Simulation summary

HSE06 ΔSCF on r²SCAN+rVV10 geometries gives an N atom (in a molecule with no bond to the surface; bonded to H, N and C; donating an H bond to N) of intact adsorbed benzotriazole on β-Si3N4(0001) with 6.0 NH2 and 6.0 NH per nm² (coverage 0.67 per nm²) (remark: its lab check passed, but had no case like this) a N 1s binding energy (referenced to the vacuum level of the adsorbate-free surface, calibrated to one measured line) of 404.73 eV and a binding energy offset of the nitrogen 1s photoemission peak from the substrate's own peak of 4.30 eV.